DFT results

Compound  Symmetry  System  Method  Remark  Result
the reaction Mo(NH3)Cl2* → MoCl2* + NH3* on Mo/N-terminated β-Mo2N(001)  -  -  rev-vdW-DF2  this method puts whole depositions too far uphill; the program warned about an electronic state  surface reaction energy ΔE, each adsorbate in its own cell -0.01 eV
polar orthorhombic (Pca21) HfO2 with Ti on 3.12% of the cation sites  -  stress-free, one quasi-random Hf31TiO64 cell, uniform polarization reversal with the polar and spacer layers swapping roles  HSE06 on r2SCAN+rVV10 geometries  not checked against measurements; may be too low, as this method's own top may lie elsewhere  transition-state energy for polarization switching, relative to the initial polar state 37.7 meV per formula unit
elementary step CH3C(CH)CC(CH)CH3* + O* → CH3C(C)CC(CH)CH3* + OH* on Ru(10-11)  -  -  rev-vdW-DF2  not checked against measurements  surface reaction energy ΔE, each adsorbate in its own cell 0.29 eV
PFO adsorbed on Mo(110)  -  -  RPBE//rev-vdW-DF2  the same calculation in rev-vdW-DF2 missed its lab check  formation energy referenced to gas-phase H2O, PH3, HF and H2 -2.09 eV
reaction Ti(N(CH3)2)4* + H* → Ti(N(CH3)2)3* + HN(CH3)2* on Si-terminated C49-TiSi2(021) (axes a < c < b)  -  -  rev-vdW-DF2  the saddle is only one stage's, and another may be higher; DFT didn't follow the whole path  stretched Ti-N bond length in the TS geometry (bond breaking) 2.96 Å; length of the forming N-H bond in the transition state 1.03 Å; absolute value of the transition-state imaginary frequency, frozen slab 69 cm⁻¹; net atomic Bader charges summed over the adsorbate in the transition state -0.22 e; ZPE(TS) − ZPE(reactant state) 0.11 eV
gaseous HfI2  -  name: hafnium diiodide  ωB97X-D3(BJ)  -  mode 1 harmonic frequency (4 modes sorted low to high) 16 cm⁻¹; mode 2 harmonic frequency (4 modes sorted low to high) 19 cm⁻¹; mode 3 harmonic frequency (4 modes sorted low to high) 172 cm⁻¹; mode 4 harmonic frequency (4 modes sorted low to high) 247 cm⁻¹
GaAs (F-43m) at a substitutional Sn doping level of 3.4×10²⁰ cm⁻³ (Ga-site dopant fraction x = 1.56%)  -  periodic dopants in charge state q = 0, undoped lattice parameters from r2SCAN, w/o SOC  r2SCAN  not checked against measurements  doping-induced valence band edge shift (aligned at the host cores) -0.023 eV; unfolded spectral weight of the valence band maximum 100 %; tin character of the valence band edge 0.3 %; CBM shift upon doping, with host-core alignment -0.043 eV; spectral weight P_Km(k) of the conduction band edge state 97 %; Sn-projected weight of the conduction-band edge 2.1 %
wurtzite GaN  #186  gallium-site molybdenum (MoGa), defect charge +3, conc. 1E20 cm-3, w/o free-carrier scattering, directional avg.  r2SCAN + T-matrix and Boltzmann transport  this method missed its lab check on dopants that give free carriers; the defect's scattering is probably a little low  lattice thermal conductivity suppression (1 − κ_L/κ_L,0) at room temperature 48 %; 300 K thermal resistivity rise due to defects 3.9 m K/kW